First-principles data

At the RPBE adsorption energies and vibrations in a desorption rate by detailed balance level, a stack of Au3Pd on rhenium on platinum (111) at T = 200 °C shows a desorption temperature of 229 K. According to RPBE adsorption energies and vibrations in a desorption rate by detailed balance, Pd3Pt/Rh(111) at −1.7% strain, 50 °C has a desorption temperature of 324 K. At the RPBE adsorption energies and vibrations in a desorption rate by detailed balance level, Pt3Au/Ru(0001) at +1.5% strain, 120 °C shows a desorption temperature of 255 K. According to RPBE adsorption energies and vibrations in a desorption rate by detailed balance, palladium on platinum on gold (111) at a temperature of 200 °C has a desorption temperature of 551 K. According to RPBE adsorption energies and vibrations in a desorption rate by detailed balance, the Pt/Ru(0001) surface (T = 90 °C) has a desorption temperature of 225 K. At the RPBE adsorption energies and vibrations in a desorption rate by detailed balance level, platinum on palladium on iridium (111) at a temperature of 110 °C shows a desorption temperature of 352 K. At the RPBE adsorption energies and vibrations in a desorption rate by detailed balance level, platinum on cobalt on ruthenium (0001) at a temperature of 200 °C shows a desorption temperature of 182 K. According to RPBE adsorption energies and vibrations in a desorption rate by detailed balance, Ir(111)-supported Rh3Cu with an applied strain of −0.3% at 180 °C has a desorption temperature of 490 K.